[HSE] rutile GeO2 [P4_2/mnm, #136], nearest-neighbor H_i–N_O pair, charge +1, spin 1/2, about Cs symmetry, nucleus: N with 3 Ge at 1.90 to 1.95 Å, part of the defect and with the most spin: isotropic ¹⁴N hyperfine coupling a = 35.0 MHz, axial ¹⁴N hyperfine coupling b (A∥ = a + 2b) = 42.5 MHz, quadrupole coupling eQVzz/h of ¹⁴N = 3.66 MHz, field-gradient asymmetry η = 0.10, net spin on the atom (in its Voronoi cell) = 0.895 electrons, net s spin on the atom (in its PAW sphere) = 0.024 electrons